Calculated properties

single Ta atom adsorbed at an A-type, square-microfaceted step of Os(0001); transition-state theory on PBEsol with r2SCAN+rVV10's prefactor (remark: the same calculation in r2SCAN+rVV10 missed its lab check on barriers); per-path rate constant for adatom hopping on the terrace at 25 °C 210 s⁻¹; per-path rate constant for adatom hopping on the terrace at 100 °C 22000 s⁻¹; per-path rate constant for adatom hopping on the terrace at 250 °C 4.4e+06 s⁻¹; per-path rate constant for adatom hopping on the terrace at 400 °C 8.2e+07 s⁻¹
monoclinic zirconium oxide, Ga incorporated on the Zr sublattice paired with Ta incorporated on the Zr sublattice (Ga_Zr–Ta_Zr), charge +1, spin 1/2, about C1 symmetry, nucleus: O with 1 Ga at 1.91 Å and 2 Zr at 2.04 to 2.15 Å, 2.74 Å from the atom with the most spin; PBEsol on HSE06 geometries (remark: a lower, rearranged state exists); isotropic part of the ¹⁷O hyperfine tensor -4.18 MHz; uniaxial hyperfine constant b of the oxygen-17 nucleus (A∥ = a + 2b) -9.63 MHz; nuclear quadrupole coupling constant of ¹⁷O -1.91 MHz; integrated spin magnetization in the atom's Voronoi volume 0.061 electrons
surface decomposition of CH4* to CH3* + H* on the Al termination of Ni2Al3(10-11); harmonic transition-state theory on optB88-vdW//rev-vdW-DF2 (remark: the same calculation in rev-vdW-DF2 missed its lab check on barriers); log10(k_f/s⁻¹) at 200 °C -0.4; log10(k_f/s⁻¹) at 300 °C 1.3; log10(k_f/s⁻¹) at 400 °C 2.6; log10 of the reverse rate coefficient in s⁻¹ per surface site at 300 °C, for unit coverages of the reacting species -2.0; reactive sticking coefficient at 300 °C (log10) -9.6
2H-tungsten disulphide (P6_3/mmc, hexagonal), Ta incorporated on the W sublattice paired with H at an interstitial site (Ta_W–H_i), 2H polytype, at the measured lattice, charge 0, C2v symmetry, local vibrational mode: the highest of 4; hybrid DFT (HSE06); harmonic frequency 1641 cm^-1